First-principles data

When SiC3 (Cm) is calculated with DFT (PBEsol), the mixing energy relative to Si and C in the C2/m structure is 486.1 meV per atom.